Relaxed structures from a DFT study of the reaction Ni(CH2CHCH2)(Cp)* → Ni(CH2CCH2)(Cp)* + H* on Ni-terminated δ-Ni2Si(100) (axes b < a < c) precovered with 3.8 Cl per nm²

They can include metastable forms and reference structures, such as a clean host or a free molecule. Learned potentials proposed many of the starting structures, and made any amorphous part.

A slab (Cl4Ni48Si24), relaxed in rev-vdW-DF2 with the first 32 atoms held:
76
Lattice="10.2355 0 0 -0.551 10.2207 0 0 0 25" pbc="T T F"
Ni 0.311 1.679 6
Ni 7.85 4.234 6
Ni 5.154 6.789 6
Ni 2.457 9.344 6
Ni 4.737 0.949 6.646
Ni 2.041 3.504 6.646
Ni 9.58 6.059 6.646
Ni 6.883 8.614 6.646
Si 9.008 0.055 6.872
Si 6.311 2.61 6.872
Si 3.615 5.165 6.872
Si 0.918 7.72 6.872
Si 2.542 1.332 7.232
Si -0.155 3.887 7.232
Si 7.384 6.443 7.232
Si 4.687 8.998 7.232
Ni 8.507 2.226 7.459
Ni 5.81 4.782 7.459
Ni 3.114 7.337 7.459
Ni 0.417 9.892 7.459
Ni 6.777 0.401 8.104
Ni 4.081 2.956 8.104
Ni 1.384 5.511 8.104
Ni 8.923 8.067 8.104
Ni 0.762 2.154 8.508
Ni 8.3 4.709 8.508
Ni 5.604 7.264 8.508
Ni 2.907 9.819 8.508
Ni 9.268 0.329 9.154
Ni 6.571 2.884 9.154
Ni 3.874 5.439 9.154
Ni 1.178 7.994 9.154
Si 4.99 1.221 9.33
Si 2.296 3.766 9.321
Si 9.835 6.32 9.313
Si 7.133 8.886 9.312
Si 8.746 2.47 9.787
Si 6.051 5.021 9.78
Si 3.347 7.596 9.784
Si 0.652 10.147 9.753
Ni 2.782 1.585 9.926
Ni 0.08 4.131 9.926
Ni 7.626 6.697 9.904
Ni 4.924 9.252 9.916
Ni 7.179 0.897 10.55
Ni 1.818 5.917 10.547
Ni 4.49 3.392 10.559
Ni 9.362 8.524 10.56
Ni 7.934 4.281 11.025
Ni 5.198 6.824 11.038
Ni 0.367 1.679 11.05
Ni 2.417 9.413 11.081
Ni 6.868 8.56 11.543
Ni 4.674 0.931 11.562
Ni 2.013 3.483 11.568
Ni 9.573 6.04 11.563
Si 0.878 7.67 11.993
Si 8.37 10.212 12.012
Si 3.586 5.118 12.105
Si 6.236 2.526 12.183
Ni 5.821 4.75 12.19
Si 7.402 6.418 12.247
Ni 3.117 7.343 12.192
Si 4.677 8.997 12.249
Si 2.46 1.301 12.295
Ni 8.472 2.185 12.272
Si -0.113 3.926 12.311
Ni 0.35 9.849 12.451
Ni 6.743 0.34 12.867
Ni 4.068 2.969 12.936
Ni 1.438 5.582 12.966
Ni 8.891 8.044 12.983
Cl 9.368 3.095 14.209
Cl 2.907 1.84 14.472
Cl -0.3 9.243 14.555
Cl 1.629 5.754 15.055
